ScAg₃ (I4/mmm, No. 139) by r²SCAN => spin polarisation of the current, negative for the minority spin 0.00 %, lowest plasma frequency of any direction 3.44 eV, highest plasma frequency of any direction 5.13 eV, resistivity times mean free path 14.7 10⁻¹⁶ Ω m², resistivity times mean free path, along the best axis 12.3 10⁻¹⁶ Ω m², resistivity times mean free path, along the worst axis 24.3 10⁻¹⁶ Ω m²